Simulation summary

tetragonal RhNi2Mn (I-4m2) by r²SCAN -> nearest neighbours (Mn–Ni) 2.57 Å, nearest neighbours (Ni–Rh) 2.57 Å
tetragonal AgHfSc2 (P4/mmm) by r²SCAN -> nearest neighbours (Sc–Ag) 3.00 Å, nearest neighbours (Sc–Hf) 3.18 Å
triclinic C14H24Cu2O18 (P-1) by r2SCAN+rVV10 -> gap slope with pressure 68.0 meV/GPa, theoretical gap slope with log volume -1.46 eV, theoretical least direct gap slope with log volume -1.35 eV, hydrostatic bulk modulus 21.5 GPa
Co4Ni15Pd (P4/mmm) by r²SCAN -> formation energy 0.02 eV/atom
triclinic C17H14O7 (P-1) by r2SCAN+rVV10 -> energy above hull 260 meV/atom, cohesive energy 5.16 eV/atom, density 1.57 g/cm³
monoclinic Sr2GeS8O28 (P21/c) by r2SCAN+SOC -> r2SCAN gap with the coupling 4.48 eV
tetragonal Cu2CaSiS4 (I-42m) by r²SCAN -> quadrupole coupling size (S) 15.4 MHz, highest NQR line (S) 8.47 MHz
orthorhombic Sn3AgY (Pbcm) by r²SCAN -> plasma frequency 3.94 eV, rms Fermi velocity 5.88 ×10⁵ m/s, resistivity times mean free path 20.8 ×10⁻¹⁶ Ω m², lowest plasma frequency 3.08 eV, highest plasma frequency 4.34 eV, resistivity times mean free path along best axis 18.0 ×10⁻¹⁶ Ω m²
La4SbAsSe2 (P2/m) by r2SCAN+rVV10 -> colour CIELAB (L*) 60, colour CIELAB (a*) -5, colour CIELAB (b*) -1, colour CIELAB (C*) 5
orthorhombic CuNd2O4 (Cmce) by r²SCAN -> nearest neighbours (Cu–O) 1.90 Å, nearest neighbours (Nd–O) 2.30 Å
triclinic Li3FeVP2O8F2 (P-1) by HSE -> theoretical least direct gap 2.01 eV
monoclinic Cu3RhSr3 (C2/m) by r²SCAN -> resistivity times mean free path along worst axis 44.2 ×10⁻¹⁶ Ω m²
hexagonal Cr2N9H24I3 (P63/mmc) by r2SCAN+rVV10 shifted to the HSE06 gap -> refractive index at long wavelengths 1.73, electronic permittivity 2.99, refractive index at 589 nm 1.76, birefringence at long wavelengths 0.025, birefringence at 589 nm 0.029, Abbe number 32
orthorhombic NH4CH2NS2 (Pca21) by r2SCAN+rVV10 -> bulk over shear modulus 1.96, longitudinal sound speed 4.18 km/s, transverse sound speed 2.30 km/s, mean sound speed 2.57 km/s, Debye temperature 346 K, minimum lattice thermal conductivity 1.0 W/(m K)
hexagonal Zn5Pr (P6/mmm) by r²SCAN -> colour CIELAB (L*) 79, colour CIELAB (a*) 1, colour CIELAB (b*) -3, colour CIELAB (C*) 3
tetragonal Ca2H4F13As (P4322) by r2SCAN shifted to the HSE06 gap -> refractive index at long wavelengths 1.40, electronic permittivity 1.97, refractive index at 589 nm 1.41, birefringence at long wavelengths 0.021, birefringence at 589 nm 0.021, Abbe number 110
trigonal Ni8Sc3Y (P3m1) by r²SCAN -> states at the Fermi level 0.69 per eV per atom
cubic Os4Er3Ge13 (Pm-3n) by r²SCAN -> elastic constant (C11) 241 GPa, elastic constant (C12) 74.0 GPa, elastic constant (C44) 65.4 GPa
Y5Sb4Te (I4/mmm) by r2SCAN+rVV10 -> resistivity times mean free path along worst axis 55.9 ×10⁻¹⁶ Ω m²
orthorhombic PtIr2Rh (Pmm2) by r²SCAN -> colour CIELAB (L*) 91, colour CIELAB (a*) 1, colour CIELAB (b*) 1, colour CIELAB (C*) 1
monoclinic C32H20Cl4Cu2N2O8 (C2/m) by r2SCAN+rVV10 -> volume 11.8 Å³/atom
monoclinic V4FeMnO12 (C2) by r2SCAN+U -> net magnetic moment 0.50 μB/atom
hexagonal Hf4GeC3 (P63/mmc) by r²SCAN -> states at the Fermi level 0.23 per eV per atom
HfNb2Be9 (R-3m) by r²SCAN -> nearest neighbours (Be–Be) 2.19 Å, nearest neighbours (Nb–Be) 2.63 Å, nearest neighbours (Hf–Be) 2.65 Å